Simulation summary

low-density a-InGaZnO4 model with ρ = 5.24 g·cm⁻³, O atom (bonded to 2 In, 1 Ga and 1 Zn; 3.86 Å from the defect) at interstitial H (charge -1; as a hydroxyl; nearest metals Zn at 2.5 Å, Ga at 2.7 Å, In at 2.9 Å, Ga at 3.3 Å and Ga at 3.6 Å); r2SCAN meta-GGA (remark: not checked against measurements; a learned potential made the glass; metals trap two of the electrons, and in HSE06 such forms are almost never as stable as charge +1; includes a lasting rearrangement of the glass; without the cell's charged background, about 0.2 eV higher per unit of positive charge; with the core hole its sign may differ); O 1s binding energy shift in the initial-state approximation, relative to the O mean in the pristine film: 0.04 eV; initial-state O 1s core-level binding energy shift relative to the same atom in the defect-free structure: 0.26 eV
a-InGaZnO (In:Ga:Zn = 10:1:1), O atom (bonded to 3 In; 3.54 Å from the defect) at an O vacancy (charge +2; the missing O was bonded to 4 In; nearest metals In at 2.3 Å, In at 2.4 Å, In at 2.4 Å, In at 2.8 Å and In at 3.4 Å); r2SCAN meta-GGA (remark: not checked against measurements; a learned potential made the glass; without the cell's charged background, about 0.2 eV higher per unit of positive charge; with the core hole its sign may differ); O 1s binding energy shift in the initial-state approximation, relative to the O mean in the pristine film: -0.25 eV; initial-state O 1s core-level binding energy shift relative to the same atom in the defect-free structure: -0.13 eV